Compound, Symmetry, System, Functional, Remark, Result
NaCl-type MgO–ZnO superlattice with (110) orientation, -, "3 and 1 cation planes in turn, stress-free, space group Pmmm, pseudocubic axes a ≤ b, single domain at 0 K and fixed strain", DFT (PBEsol), "not checked against measurements; r2SCAN+rVV10 misses the rise in permittivity seen in real (Be,Mg)O films", lowest principal static permittivity 12.3; middle principal static permittivity 12.7; highest principal static permittivity 13.7
hexagonal TaN (tantalum mononitride), P-62m, "mode I cleavage on (11-20), ε-phase, cut across an interplanar spacing of 1.58 Å, terminations N and Ta", RPBE on rescaled r2SCAN geometries, "not checked against measurements; may be of another magnetic state; may depend on the slab's thickness; the clean faces are a reconstruction, which may need heat to form", "relaxed work of separation (both faces together, in the 1×1 cell) 3.89 J/m²"